DFT results

At the DFT-PBEsol level, AgGeSiP₃ (space group No. 8) shows a ΔH_f of -0.1 eV per atom.

At the DFT (LDA) level, the (101̄1) face of Pt₂NiIn₄ (space group No. 166) (7.2 Å film) shows a mean density of states in a window of roughly ±0.2 eV centred on E_F of 0.537 states/eV per atom.

According to DFT-r2SCAN, As substituting for P (site 3 of 4) in PtSi4P4 (space group P1) (12.5% As) has a unit-cell parameter a of 5.117 Å, a b lattice parameter of 5.986 Å, a length of lattice vector c of 6.171 Å, a ⟨d⟩ from the doped site to its 4 NNs of 2.422 Å and a ΔV/V (per-atom volumes) of 1.577 %.

According to r2SCAN+rVV10, perovskite SrHfS₃ (space group No. 62) has a calculated largest E_g near the Fermi energy of 1.776 eV and a calculated gap between the highest occupied and lowest unoccupied levels of 1.776 eV.